At the r2SCAN (CP2K, on a learned potential's structure, mesh ang: 39, transmission mesh ang: 200) level, the O-doped Cu Σ11(113) grain boundary with one loose-site substitution and one tight-site vacancy per 3-fold cell shows a specific GB resistivity γ of 0.548 fΩ m².
According to HSE06 with spin–orbit coupling, B for Si in plane 3 (site 4, with 4 Si as neighbours) at a contact of amorphous Ti0.33Si0.67 on Si, sample 4 has an E_seg (bulk → site) of -0.26 eV and a ΔΦBn of 0.742 eV.
At the r²SCAN level, the Rh Σ13(320) GB with interstitial S (site 1), substitutional Si (expanded site) and substitutional P (compressed site) shows a segregation energy per defect of -1.17 eV, a grain-boundary energy γGB of -0.6 J m-2 and an excess volume Vex of 1.75 Å.
At the PET-MAD (a learned potential) level, a Σ13(510) grain boundary in Mo with S in hole 1 and O in hole 2 shows a segregation energy per defect of -2.61 eV and an excess volume Vex of 0.688 Å.
At the r²SCAN level, a-Pt₀.₅₀Si₀.₅₀/Si interface model 3 with As_Si in plane 4 (site 1, 4 Si in the first shell) shows a ΔV on dopant incorporation of 2.75 Å3, a residual energy (dopant removed) of 0.00091 eV and an absolute residual volume change after dopant removal of 0.075 Å3.
At the PET-MAD (a learned potential, grain ang: 16, relaxed ang: 11) level, a Σ9(221) grain boundary in Cu with C at interstitial site 1, O at the loose substitutional site and S at the tight substitutional site shows a segregation energy per defect of -0.52 eV, a grain-boundary energy γGB of -0.44 J m-2 and an excess volume Vex of 1.92 Å.
At the r²SCAN level, Al for Si in plane 4 (site 1, with 4 Si as neighbours) at a contact of amorphous Co0.50Si0.50 on Si, sample 1 shows a ΔV on dopant incorporation of 1.92 Å3, a residual energy (dopant removed) of 0.00028 eV and an absolute residual volume change after dopant removal of 0.025 Å3.
At the r2SCAN (VASP) level, O adsorbed on monolayer Pt on Ir(111) after exposure to 1 L of O₂ at 450 K shows an incremental adsorption energy per atom for the last O atoms of -0.73 eV and an average O adsorption energy of -0.66 eV.
At the r2SCAN (CP2K, on a learned potential's structure, mesh ang: 28, transmission mesh ang: 130) level, the B-doped Ru (10-11) grain boundary (dopant at interstitial position 1, cell enlarged 2-fold) shows a specific GB resistivity γ of 0.538 fΩ m².
According to kinetic Monte Carlo on the mean of r2SCAN and BEEF-vdW, O adsorbed on monolayer Rh on Ir(111) after exposure to 10 L of O₂ at 450 K has an O* coverage of 0.41 ML.
At the r2SCAN (CP2K, relaxed, arrangements: 6, cutoff ry: 1400, force limit: 0.015, mesh: 1, spin orbit: False) level, Se hopping along Si⁴⁺-O-Al(for Si⁴⁺) in amorphous SiO2, model B (across 1: Si-O-Si 114°) at -2.1% strain with charge -1 shows an energy change ΔE of the diffusion jump of -0.590 eV.
According to HSE06 (VASP, on a learned potential's structure, mesh: 2), the O–Si(IV)–O migration pathway of silicon at the interface between (110)-oriented silicon and SiO₂ (model D, around site 28, 158° and 135° Si–O–Si angles) has an activation barrier Ea for the diffusion jump of 0.77 eV.